First-principles data

Compound & Symmetry & Case & lab value & Functional & Result \\
\hline
thallium antimony telluride & No. 166 & - & density = 7.34 g/cm³ (X-ray density) & rev-vdW-DF2 & mass density 7.14 g/cm3; E$_{compound}$ − E$_{competing}$ phases -29 meV per atom \\
GaLaCs$_2$Br$_6$ & No. 148 & - & - & DFT-r2SCAN & mass density 3.89 g/cm3; E$_{compound}$ − E$_{competing}$ phases 68 meV per atom; E$_{coh}$ 3.47 eV per atom \\
Hg$_4$MgTbLi & No. 129 & - & - & DFT-r2SCAN & mass density 11.08 g/cm3; E$_{compound}$ − E$_{competing}$ phases 37 meV per atom; total DOS at the Fermi energy 0.27 per eV per atom \\
Li3MnF5 & Cmc21 & - & - & DFT-PBE & volume per atom 12 Å3/atom \\
VMgH$_4$ & No. 166 & spin-paired calculation & - & DFT-PBE & volume per atom 7 Å3/atom \\
bismuth ferrite & No. 54 & - & BiFeO3 (R3c): density = 8.4 g/cm³ & r²SCAN+U & mass density 7.25 g/cm3; E$_{compound}$ − E$_{competing}$ phases 14 meV per atom \\
KBaBiCl6 & P-31c & - & - & DFT-r2SCAN & enthalpy of formation -2.0 eV per atom \\
PtLaSb & No. 216 & spin-paired calculation & - & DFT-r2SCAN & rigidity modulus 28 GPa; Young modulus 75 GPa \\